Computed values

When the reaction SiH3CH3* → CH3* + SiH3* on Si-terminated TaSi2(10-12) precovered with 7.9 Br per nm² (1.53 nm² cell) is calculated with harmonic transition-state theory on rev-vdW-DF2 (remark: this method missed its lab check on clean surfaces' barriers; the surface itself rearranges; an adsorbed state may be short-lived; the layer has a lower arrangement that the search missed; the layer rearranges into a higher form than its reference, and a lower one may exist; may include a further rebuilding of the surface), the log10 of the rate constant of the forward reaction in s⁻¹ at 200 °C is -30.6, the log10 of the rate constant of the forward reaction in s⁻¹ at 300 °C is -23.4, the log10 of the rate constant of the forward reaction in s⁻¹ at 400 °C is -18.3 and the base-10 logarithm of the per-site reverse rate constant in s⁻¹ at 300 °C and unit coverages is -5.5.
We ran harmonic transition-state theory on optB88-vdW//rev-vdW-DF2 on the reaction NH* + O* → OH* + N* on Si-terminated CoSi2(111) precovered with 9.9 N per nm² (1.12 nm² cell) (remark: the same calculation in rev-vdW-DF2 missed its lab check on clean surfaces' barriers; the surface itself rearranges; the layer rearranges into a higher form than its reference, and a lower one may exist; an adsorbed state may be short-lived; the program warned about an electronic state; may include a further rebuilding of the surface; a lower minimum lies just before the saddle) and found that its log10 of the forward reaction rate per site in s⁻¹ at unit coverages and 200 °C is 13.0, its log10 of the forward reaction rate per site in s⁻¹ at unit coverages and 300 °C is 13.1 and its log10 of the forward reaction rate per site in s⁻¹ at unit coverages and 400 °C is 13.1.